Calculated properties

Task: estimate the r2SCAN result for a sheet of TiPt2S2Se4.
Answer: formation energy -0.71 eV/atom

Task: estimate the PBE+D3(BJ) result for a sheet of ScSbSe2Te (R3m) (2 layers).
Answer: mean distance to the nearest neighbour 2.803 Å, height between the outermost atoms 16.40 Å and mean spacing of the layers 9.624 Å

Task: estimate the LDA result for Sb4S3Se3 (Pmn21) (remark: doubtful: it includes the strain energy of another functional's geometry).
Answer: formation energy -0.31 eV/atom

Task: estimate the PBE result for a neutral missing Si atom (v_Si) (site 2 of 2) in HfZrSi2O8 (I-4m2) (36-site supercell, all Δμ = 0 relative to the elemental phases).
Answer: formation energy 14.68 eV

Q: What does LDA give for In substituting for Hg (next to 4 S) in Cd3Hg2S4Se (R3m) (25% In)?
A: The computed gap between filled and empty levels is 0.000 eV.

Task: estimate the PBE result for Ga5Sb2P2As (P1).
Answer: formation energy -0.27 eV/atom

Q: What does rSCAN give for In substituting for Ga (next to 4 Sb) in Ga2AlAsSb2 (P21) (1 in 8) (remark: doubtful: it includes the strain energy of another functional's geometry)?
A: The substitution energy is 0.22 eV.

Q: What does vdW-DF-C09 give for SnPb3Se2Te2 (C2/m) (remark: doubtful: it includes the strain energy of another functional's geometry)?
A: The formation energy is -0.47 eV/atom.

Task: estimate the PBE result for the PdNiSi2(010) surface (Pmn21) (5.4 Å thick layer).
Answer: work function 4.93 eV

Task: estimate the HSEsol result for willemite-II Si3N4.
Answer: computed band gap 5.40 eV
Experiment gives Si3N4 (amorphous) a band gap of 5.0 eV (stoichiometric).

Q: What does rev-vdW-DF2 give for a sheet of MgZnI4 (P2/m) (1 layer)?
A: The electron effective mass is 0.39 m_e.

Task: estimate the PBE result for a neutral Pd vacancy in PdAu (R-3m) (32-atom cell) (remark: doubtful).
Answer: density of states within about 0.4 eV of the Fermi level 0.692 states/eV per atom

Q: What does PET-OMat-S (machine-learned potential) give for NiCdSb4 (P21/c)?
A: The shear modulus (Hill average) is 17.22 GPa and the Young's modulus (Hill average) is 47.41 GPa.

Q: What does WC give for NiSi2 (Fm-3m)?
A: The density of states within about 0.4 eV of the Fermi level is 0.292 states/eV per atom.

Task: estimate the LDA result for neutral Sb on the Bi site (Sb_Bi) (site 1 of 3) in a sheet of Bi3SbTe6 (20 atoms/cell).
Answer: electron affinity 4.82 eV

Q: What does rev-vdW-DF2 give for a thin film exposing the (11-20) face of HfB2 (~8 Å thick, outermost Hf replaced by Mg)?
A: The work function is 4.68 eV.